When the Bi-on-Ge or Bi-on-Si substitutional defect at the interface of SiO₂ on (001) Si₀.₅Ge₀.₅ (at a coverage of 1.62 × 10¹⁴ atoms cm⁻²) is calculated with HSE06 hybrid DFT (remark: energies inside the insulator are largely the cost of charging the slab; an idealized interface; this method failed its lab check), the energy relative to the main interface site (in place of Ge, in the interior of Si0.5Ge0.5) is 0.00 eV, the energy relative to the main interface site (in place of Si, in the third atomic layer of Si0.5Ge0.5) is 0.08 eV and the energy relative to the main interface site (in place of Ge, in the third atomic layer of Si0.5Ge0.5) is 0.00 eV.
When CoSi/GaN (0001̄) is calculated with r²SCAN with HSE06 band edges (remark: this method failed its lab check), the electron barrier is -0.38 eV and the hole barrier is 3.53 eV.
When Ge₂As₂Te₅ (0001) with a ZnSe (111)A overlayer is calculated with r²SCAN+rVV10 with HSE06 band edges, the valence offset (film less substrate) is -0.31 eV and the conduction offset (film less substrate) is 1.58 eV.
When Fm-3m ScSe(100) on R-3m CdCN2(01-12) is calculated with r²SCAN+rVV10 (remark: this method failed a lab check: work of separation), the work of separation is 0.96 J/m².
When Ti/H-terminated diamond (110) is calculated with r²SCAN with HSE06 band edges (remark: this method failed its lab check), the electron barrier is 4.88 eV and the hole barrier is 0.42 eV.
We ran r²SCAN with hybrid band edges on the a-Hf₀.₈Al₀.₂O₁.₉/1L WSe₂ interface (remark: a learned potential made the glass; this method failed its lab check) and found that its electron barrier is 1.504 eV and its hole barrier is 3.123 eV.
When tetragonal BaTiO₃ (210) with a ZnSnSb₂ (110) overlayer is calculated with r²SCAN+rVV10 with HSE06 band edges, the valence offset (film less substrate) is 3.17 eV and the conduction offset (film less substrate) is 0.25 eV.
We ran r²SCAN+rVV10 with HSE06 band edges on GaP (110) with a ScPtSb (110) overlayer and found that its valence offset (film less substrate) is 1.24 eV and its conduction offset (film less substrate) is -0.19 eV.